Calculated properties

Calculations on interstitial hydrogen in low-density amorphous InGaZnO<sub>4</sub> (5.24 g/cm³) (averaged over samples, Fermi level at E<sub>C</sub>, chemical potential from ½H<sub>2</sub>) with DFT (r2SCAN) (remark: a learned potential made the glass; not checked against measurements) yield a formation energy at the most stable site (charge +1) of -1.14 eV and a formation energy at the most stable site (charge -1, counting only the hydride at -1) of 0.54 eV.
Calculations on the reaction Si2H6(g) + H* → SiH3* + SiH4(g) (exchange with a surface group; the molecule's Si atom gives one of its own H atoms to the leaving group, and takes the surface's) at a surface Si atom on H-covered Si(110) (1.25 nm² cell) with r²SCAN+rVV10 yield a length of the new Si-Si bond in the product of 2.36 Å and a length of the new Si-H bond in the product of 1.48 Å.
With transition-state theory on r²SCAN+rVV10, we obtain for the reaction MoOCl4 → MoOCl3* + Cl* on amorphous HfO<sub>2</sub> with no terminating surface groups (1.19 nm² periodic slab, gas held at 10 Pa) (remark: this method missed its lab check on sticking probabilities; an upper limit; no saddle was found; one patch of a glass that a learned potential made) a log10 of the reaction probability per collision (250 °C) of 0.0.
Calculations on the reaction 1/2 F2(g) → F(surface) on ruthenium (0001) surface, bare before adsorption, with 7.9 × 10¹⁴ F atoms/cm² adsorbed (periodic surface cell, 0.76 nm² in area) with r²SCAN+rVV10 (remark: this method missed its lab check) yield a mean reaction energy (from zero up to this coverage) of -3.27 eV and a mean reaction energy (from 5.3 per nm² up to this coverage) of -3.16 eV.
Calculations on N<sub>2</sub>O adsorbed on OH-terminated amorphous SiO<sub>2</sub> (4.1 OH nm⁻²) (molecular adsorption, coverage 0.69 nm⁻²) with rev-vdW-DF2//r²SCAN+rVV10 (remark: the same calculation in r2SCAN+rVV10 missed its lab check; one small patch, and a learned potential made the glass; the surface is metastable, as it has a lower form) yield an adsorption energy (negative if bound) of -0.35 eV.
With LAK, we obtain for tetragonal tungsten disilicide (I4/mmm) (after r2SCAN structural relaxation) a product ρλ of resistivity and mean free path (constant mean free path, along a) of 56.4 ×10⁻¹⁶ Ω m², a product ρλ of resistivity and mean free path (constant mean free path, along c) of 48.8 ×10⁻¹⁶ Ω m² and a product ρλ of resistivity and mean free path (constant mean free path, from the conductivity's mean over directions) of 53.6 ×10⁻¹⁶ Ω m².
With r²SCAN+rVV10, we obtain for a vacuum-separated ZrO<sub>2</sub> (011) slab containing 8 cation planes and constructed from the non-centrosymmetric orthorhombic structure (space group Pca2_1) ([001] polar axis, fluorine replacing oxygen 2 for 1, 1 O replaced per 38 Å² on each face, face polarity from the unrelaxed cut) (remark: not checked against measurements) an energy of the crystal that it was cut from relative to the bulk monoclinic (P21/c) phase of 34.8 meV per cation.
With PBEsol on HSE06 geometries, we obtain for the Cl<sub>O</sub>-V<sub>Al</sub> complex in corundum (aluminum oxide) (charge +1, spin 1/2, about C1 symmetry, nucleus: Cl with 1 O at 1.67 Å and 2 Al at 2.55 to 2.57 Å, part of the defect, 2.26 Å from the atom with the most spin) (remark: the ground state is unsure; the isotropic part lacks core polarization; in a test radical the isotropic part was over 25% off the all-electron value) an isotropic ³⁵Cl hyperfine coupling a of 75.0 MHz and an axial ³⁵Cl hyperfine coupling b (A∥ = a + 2b) of 40.2 MHz.
Calculations on skutterudite LaOs<sub>4</sub>As<sub>12</sub> (after r2SCAN structural relaxation) with PBEsol + Boltzmann transport with a constant mean free path (remark: the same calculation in r2SCAN missed its lab check) yield an ordinary weak-field Hall coefficient at 295 K (negative if electron-like) of 15.5 ×10⁻¹⁰ m³/C.
With B2GP-PLYP-D3(BJ)//ωB97X-D3(BJ), we obtain for the gas-phase dissociative ionization e⁻ + SiH2(NH2)2 → SiH2(NH2) + NH2⁺ + 2 e⁻ (remark: not checked against measurements) a thermochemical threshold energy at 0 K of 15.59 eV.